DFT results

Q: What does r2SCAN meta-GGA give for the W-Sn compound W3Sn in Pm-3n?
A: The bulk modulus B0 is 261 GPa.